DFT results

Task: estimate the r2SCAN meta-GGA result for the Zn<sub>Si</sub>–Zn<sub>Si</sub> center in diamond cubic Si (net spin moment: 1 μB for charge -1, 0 μB for charge -2) (remark: depends on the cell's size).
Answer: ΔQ in the one-dimensional configuration coordinate diagram (-1/-2) 0.56 amu^½ Å and maximum ionic displacement between the -1 and -2 charge states 0.04 Å

Task: estimate the HISS result for O on N's site in Si2N2O (Cmc21) (net spin 1 μB at charge -2 and 0 μB at charge -3) (remark: one charge is never the lowest (negative U)).
Answer: ΔQ in the one-dimensional configuration coordinate diagram (-2/-3) 4.86 amu^½ Å and maximum ionic displacement between the -2 and -3 charge states 0.70 Å

Task: estimate the HISS result for the Sc<sub>Si</sub>–Sc<sub>Si</sub> center in 4H-SiC (both on k sites of Si, spin moment 1 μB in charge state -1 and 0 μB in charge state -2) (remark: the pair isn't bound at some charges).
Answer: ΔQ in the one-dimensional configuration coordinate diagram (-1/-2) 0.88 amu^½ Å and maximum ionic displacement between the -1 and -2 charge states 0.09 Å

Q: What does DD-r2SCAN give for the V<sub>N</sub>–P<sub>Si</sub> center in β-Si<sub>3</sub>N<sub>4</sub> (3-fold Si-coordinated N site, mean distance 1.74 Å, total magnetic moment 1 μB for q = +1 and 0 μB for q = 0) (remark: one charge is never the lowest (negative U))?
A: The ΔQ in the one-dimensional configuration coordinate diagram (+1/0) is 1.77 amu^½ Å and the maximum ionic displacement between the +1 and 0 charge states is 0.19 Å.